First-principles data

Crystal  Space group  Functional  Energy above the hull (EAH) [meV atom⁻¹]  Energy of cohesion [eV/atom]  Density [g/cm3]
Ag₂CdSiSeS₃  Cm  DFT (r2SCAN)  25  3.39  4.79